Computed values

According to PBE0-D3(BJ), the gas-phase reaction PdCp(allyl) → PdCp + allyl (remark: not checked against measurements; a structure keeps a stray imaginary mode) has a bond dissociation enthalpy at 298 K of 292.5 kJ/mol and a ΔS(298 K, 1 bar) for the reaction of 194 J/(mol K).
At the r2SCAN ΔSCF on r2SCAN+rVV10 geometries level, an O atom (bonded to C; one of 3 alike) of intact adsorbed Mo(CO)6 on bare Co(0001) slab (coverage 1.19 × 10¹⁴ cm⁻²) (remark: not checked against measurements; at best metastable, as a reacted form is lower; a charge-transfer final state, so the main line may lie higher) shows a chemical shift ΔE$_{b}$ of the O 1s photoelectron line against C-bonded O in Mo hexacarbonyl vapour, on adding the substrate's work function before adsorption of -2.31 eV and a final-state (screening) part of the O 1s shift (relative to O bonded to C in gaseous hexacarbonylmolybdenum, after adding the adsorbate-free surface's work function) of -2.25 eV.